Calculated properties

full-Heusler Co2FeSi, +1% biaxial strain in the (001) plane, other dimensions held / PBEsol / mean nearest-neighbour distance: 2.426 angstrom / minimum first-shell distance around Si: 2.426 angstrom / first-shell Si bond distance (max.): 2.426 angstrom
tetragonal CuPb2TeO6 (space group I4/m), -1% biaxial strain in the (001) plane / PBE+U / hole effective mass (harmonic mean over directions): 0.677 mₑ / highest spin magnetic moment among all atomic sites: 0.708 Bohr magnetons